Simulation summary

Task: estimate the r2SCAN+rVV10 result for a polar o-phase (Pca21) Hf$_{0.5}$Zr$_{0.5}$O$_2$ (111) film with 6 layers of metal ions and vacuum on both sides (polar axis c, Hf and Zr in alternate planes, with 1 × (OH⁻ added on the positive face and H⁺ added on the negative face), doped with 2 N for O and 1 O vacancy per 45 Å² cell, dopants in the outermost cation layer at the polarization's positive face) (remark: not checked against measurements; includes a lasting rearrangement of the host; sensitive to the arrangement of H; the k-mesh can miss a band edge).
Answer: ionization energy I at the face with positive polarization charge 6.05 eV, ionisation potential at the negatively polarised face 5.70 eV, E$_{ea}$ (positively polarised face) 2.23 eV, E$_{vac}$ − E$_{CBM}$ at the negative polar face 1.88 eV and computed E$_g$ (counting any surface states) 3.82 eV